- InAlP2 (P-4m2) with Cd on 3.12% of the Al sites (3.4×10²⁰ cm⁻³), ordered alloy, periodic array of neutral dopants, at the undoped r2SCAN lattice, no spin-orbit coupling: LAK on r2SCAN geometries (remark: not checked against measurements) energy of the conduction valley at 0.21 of the way from Γ to Z relative to the band edge in the undoped host 0.137 eV, doping-induced change in the separation from the CB minimum of the conduction valley at 0.21 along Γ→Z -0.008 eV, E_c(R) − E_CBM in the undoped host 0.323 eV, doping-induced change in the separation of the R conduction valley from the CB minimum -0.015 eV
- InAlP2 (space group P-4m2) in which C replaces 3.12% of the In atoms (3.4×10²⁰ cm⁻³), ordered alloy, charge-neutral dopants repeated periodically, cell at the pristine-host r2SCAN lattice, dopant site symmetry m (Cs), spin-orbit omitted: r2SCAN (remark: not checked against measurements; another form is close in energy, and other methods may prefer it) energy of the conduction valley at 0.21 of the way from Γ to Z relative to the band edge in the undoped host 0.134 eV, doping-induced change in the separation from the CB minimum of the conduction valley at 0.21 along Γ→Z -0.023 eV, E_c(R) − E_CBM in the undoped host 0.267 eV, doping-induced change in the separation of the R conduction valley from the CB minimum -0.001 eV
- InAlP2 (P-4m2) at a substitutional Zn doping level of 1.4×10²¹/cm³ (12.5% of Al positions), ordered alloy, periodically repeated neutral dopants, lattice constants fixed at the undoped r2SCAN values, no SOC: HSE06 on r2SCAN geometries (remark: not checked against measurements) energy of the conduction valley at 0.21 of the way from Γ to Z relative to the band edge in the undoped host 0.136 eV, doping-induced change in the separation from the CB minimum of the conduction valley at 0.21 along Γ→Z -0.023 eV, E_c(R) − E_CBM in the undoped host 0.327 eV, doping-induced change in the separation of the R conduction valley from the CB minimum -0.056 eV
- InAlP2 (space group P-4m2) in which Ge replaces 6.25% of the In atoms (6.8×10²⁰ cm⁻³), ordered alloy, periodically repeated neutral dopants, lattice constants fixed at the undoped r2SCAN values, no SOC: TASK on r2SCAN geometries (remark: not checked against measurements) energy of the conduction valley at 0.21 of the way from Γ to Z relative to the band edge in the undoped host 0.113 eV, doping-induced change in the separation from the CB minimum of the conduction valley at 0.21 along Γ→Z 0.004 eV, E_c(R) − E_CBM in the undoped host 0.117 eV